First-principles data

DFT (LDA) predicts that AgLaSeTe(11-20) surface in R-3m (4.7 Å film) has a calculated minimum direct energy gap of 1.490 eV. DFT-HSE06 gives Zn2TlCsSb2(11-20) surface in P-3m1 (9.0 Å film) a calculated minimum direct energy gap of 1.183 eV. r²SCAN+D3(BJ) gives SbGaSe2Te in Pm a calculated minimum direct energy gap of 0.869 eV. DFT-HSE06 predicts that FeP4(110) surface in C2221 (8.9 Å film) has a calculated minimum direct energy gap of 1.948 eV. Experimentally, bulk FeP4 (monoclinic, P21/c) has a band gap of 0.32 eV (300 K, thermal gap, twice the resistivity activation energy, resistivity vs temperature).